Computed values

## TiB (Pnma)
PBEsol results
mean density of states in a window of roughly ±0.2 eV centred on EF: 0.497 states/eV per atom